First-principles data

β-gallium oxide, Li_Ga-Be_Ga complex, most stable configuration of each charge state / HSE (remark: its two charges lie on unlike sites or axes; not checked against measurements) / transition level above valence band (0/-1) 1.27 eV / pressure coefficient of the transition level's height above the valence band (0/-1) 10 meV/GPa / pressure coefficient of the transition level's depth below the conduction band (0/-1) 36 meV/GPa
Rh(acac)(CO)2* → Rh(CH3C(O)CHC(CH2)O)(CO)2* + H* on Rh(111) with an Al precoverage of 11.4 per nm², 1.57 nm² cell, acac: acetylacetonate / harmonic transition-state theory on r²SCAN+rVV10//rev-vdW-DF2 (remark: the same calculation in rev-vdW-DF2 missed its lab check on clean surfaces' barriers; the surface itself rearranges; a bond is so stretched that an adsorbate may be little more than its pieces; it may split as it lands; the layer has a lower arrangement that the search missed; the search may have missed a lower arrangement of the layer; the slab's lower magnetic state isn't used; may be too fast, as any rise to the separated fragments isn't counted; further bonds break past the saddle) / log10 of the forward rate constant in s⁻¹ (200 °C) 0.4 / log10 of the forward rate constant in s⁻¹ (300 °C) 2.6 / log10 of the forward rate constant in s⁻¹ (400 °C) 4.2
WCl5 on the clean bixbyite In2O3(111) surface, adsorbed without dissociation, 0.56/nm² / r²SCAN+rVV10 (remark: the gap nearly closes, so it's sensitive to the cell and method; at best metastable, as a reacted form is lower in r2SCAN+rVV10) / shortest bond from adsorbate Cl to surface In 2.58 Å / shortest bond from adsorbate W to surface O 1.82 Å / largest change in W-Cl bond length on adsorption 0.350 Å
HCOOH* → COOH* + H* step on an Ir(111) slab with 2.5 Me-amd per nm² already adsorbed, 1.61 nm² cell, Me-amd: N,N'-dimethylacetamidinate / harmonic transition-state theory on rev-vdW-DF2 (remark: this method missed its lab check on clean surfaces' barriers) / log10 of the forward rate constant in s⁻¹ (200 °C) 4.8 / log10 of the forward rate constant in s⁻¹ (300 °C) 5.9 / log10 of the forward rate constant in s⁻¹ (400 °C) 6.7 / log10 of the backward rate constant in s⁻¹ (300 °C, per site at unit coverages) 2.0